First-principles data

cubic RbNiF3 [Pm-3m] was studied in r2SCAN, where its unit-cell parameter a equals 4.061 Å. Experimentally, it has a = 4.07 Å (3C perovskite, X-ray diffraction). Within r2SCAN, Co5Cu7 [Cmmm] is found to have a unit-cell parameter a of 5.048 Å, a lattice constant b of 15.09 Å, a unit-cell edge length c of 3.553 Å, a mass density of 9.076 g cm⁻³, an average nearest-neighbor distance ⟨dNN⟩ of 2.484 Å and a Co–neighbour distance averaged over the 12 closest atoms of 2.517 Å. Within r2SCAN, InGaBSb3 [Imm2, no. 44] is found to have a unit-cell parameter a of 4.177 Å, a lattice constant b of 4.186 Å, a unit-cell edge length c of 18.47 Å, a mass density of 5.766 g cm⁻³, an average nearest-neighbor distance ⟨dNN⟩ of 2.543 Å and a minimum nearest-neighbour distance of 2.424 Å. Within r2SCAN+rVV10, Pb substituting for Ge in GeF2 [P212121] (1 in 8) is found to have a unit-cell parameter a of 4.495 Å, a lattice constant b of 5.180 Å, a unit-cell edge length c of 7.948 Å, a mean dopant–neighbour distance over the 2 closest atoms of 2.407 Å and a lattice volume change on a per-atom basis of 1.056 %. P substituting for Ge (next to 4 Si) in Sn2Si5C4Ge3 [Cm] (16.7% P) was studied in PBEsol, where its unit-cell parameter a equals 11.81 Å, its lattice constant b equals 3.340 Å, its unit-cell edge length c equals 11.05 Å, its mean dopant–neighbour distance over the 4 closest atoms equals 2.303 Å and its lattice volume change on a per-atom basis equals -1.507 %. Mg3Sn5O8 [Cmm2, no. 35] was studied in HSE06+D3, where its unit-cell parameter a equals 10.76 Å, its lattice constant b equals 10.81 Å, its unit-cell edge length c equals 4.816 Å, its mass density equals 4.710 g cm⁻³, its average nearest-neighbor distance ⟨dNN⟩ equals 2.044 Å and its average layer-to-layer distance equals 4.816 Å. HfGeO4 [P4/nbm, no. 125] was studied in r2SCAN, where its unit-cell parameter a equals 5.106 Å and its unit-cell edge length c equals 4.689 Å. Within r2SCAN, tantalum replacing titanium (TaTi) (site 3 of 3) in layered Li2Ti3O7 (on 1 of 12 sublattice sites) is found to have a unit-cell parameter a of 7.562 Å, a lattice constant b of 3.747 Å, a unit-cell edge length c of 9.410 Å, a mean dopant–neighbour distance over the 5 closest atoms of 1.946 Å and a lattice volume change on a per-atom basis of 1.436 %. Within PBEsol, Pb7SSe2Te4 [P1] is found to have a unit-cell parameter a of 4.437 Å, a lattice constant b of 9.916 Å and a unit-cell edge length c of 10.81 Å. Within r2SCAN, FePdNi3 [P-1] is found to have a unit-cell parameter a of 4.411 Å, a lattice constant b of 5.170 Å, a unit-cell edge length c of 5.648 Å, a mass density of 9.533 g cm⁻³, an average nearest-neighbor distance ⟨dNN⟩ of 2.466 Å and a minimum nearest-neighbour distance of 2.433 Å. A slab cut parallel to the (001) plane of RhPtPd4 (ca. 13 Å thick, in the ordered crystal's own setting) was studied in PBEsol, where its unit-cell parameter a equals 8.125 Å, its lattice constant b equals 10.22 Å, its average nearest-neighbor distance ⟨dNN⟩ equals 2.648 Å and its separation of the outermost nuclei along the surface normal equals 11.83 Å. GdFeSi [P4/nmm, no. 129] was studied in PBEsol, where its unit-cell parameter a equals 3.996 Å, its unit-cell edge length c equals 6.538 Å, its mass density equals 7.671 g cm⁻³, its average nearest-neighbor distance ⟨dNN⟩ equals 2.494 Å and its Fe–neighbour distance averaged over the 4 closest atoms equals 2.304 Å. Experimentally, it has a = 4.001, c = 6.798 Å (PbFCl type). Within r2SCAN, palladium replacing indium (PdIn) in rocksalt InN (x_Pd = 25%) is found to have a unit-cell parameter a of 4.598 Å, a mean dopant–neighbour distance over the 6 closest atoms of 2.299 Å and a lattice volume change on a per-atom basis of -3.645 %. SbAt3 [R-3] was studied in r2SCAN+D3(BJ), where its unit-cell parameter a equals 7.619 Å and its unit-cell edge length c equals 21.14 Å. Germanium replacing phosphorus (GeP) (next to 4 Al) in In3Al3P2As4 [P3m1, no. 156] (on 1 of 6 sublattice sites) was studied in r2SCAN, where its unit-cell parameter a equals 4.121 Å, its unit-cell edge length c equals 20.30 Å, its mean dopant–neighbour distance over the 4 closest atoms equals 2.493 Å and its lattice volume change on a per-atom basis equals 0.731 %. Within r2SCAN, bismuth replacing tin (BiSn) (site 3 of 5) in Si6GeSn5 [Cm, no. 8] (on 1 of 15 sublattice sites) is found to have a unit-cell parameter a of 11.62 Å, a lattice constant b of 4.194 Å, a unit-cell edge length c of 13.89 Å, a mean dopant–neighbour distance over the 4 closest atoms of 2.781 Å and a lattice volume change on a per-atom basis of 0.875 %. Within r2SCAN, tellurium replacing selenium (TeSe) in Cd3HgS3Se [Amm2, no. 38] (on 1 of 4 sublattice sites) is found to have a unit-cell parameter a of 4.233 Å, a lattice constant b of 8.461 Å, a unit-cell edge length c of 11.94 Å, a mean dopant–neighbour distance over the 4 closest atoms of 2.771 Å and a lattice volume change on a per-atom basis of 1.339 %. Lead replacing aluminum (PbAl) (site 3 of 3) in RuNi4Al5 [P4/mmm, no. 123] (on 1 of 20 sublattice sites) was studied in r2SCAN, where its unit-cell parameter a equals 2.941 Å, its unit-cell edge length c equals 14.30 Å, its mean dopant–neighbour distance over the 14 closest atoms equals 2.765 Å and its lattice volume change on a per-atom basis equals 2.240 %. CaY2Se4 [P2/m, no. 10] was studied in HSE06, where its unit-cell parameter a equals 7.035 Å, its lattice constant b equals 4.130 Å and its unit-cell edge length c equals 7.205 Å. RbKSn2Bi2 [P3m1, no. 156] was studied in r2SCAN, where its unit-cell parameter a equals 4.550 Å and its unit-cell edge length c equals 13.37 Å. Within r2SCAN, gold replacing magnesium (AuMg) (site 2 of 2) in Mg2Cd4SeTe5 [Pmm2, no. 25] (on 1 of 4 sublattice sites) is found to have a unit-cell parameter a of 4.520 Å, a lattice constant b of 4.523 Å, a unit-cell edge length c of 19.57 Å, a mean dopant–neighbour distance over the 4 closest atoms of 2.743 Å and a lattice volume change on a per-atom basis of -0.807 %. Mercury replacing boron (HgB) in cubic BAs [F-43m, no. 216] (on 1 of 16 sublattice sites) was studied in r2SCAN, where its unit-cell parameter a equals 4.867 Å, its mean dopant–neighbour distance over the 4 closest atoms equals 2.433 Å and its lattice volume change on a per-atom basis equals 5.155 %. Within HSE06, iridium replacing silicon (IrSi) in HfSiO4 [I4_1/amd, no. 141] (on 1 of 8 sublattice sites) is found to have a unit-cell parameter a of 6.599 Å, a unit-cell edge length c of 6.065 Å, a mean dopant–neighbour distance over the 4 closest atoms of 1.858 Å and a lattice volume change on a per-atom basis of 2.021 %. InGaP2 [P1, no. 1] was studied in r2SCAN, where its unit-cell parameter a equals 4.002 Å, its lattice constant b equals 6.939 Å and its unit-cell edge length c equals 6.979 Å.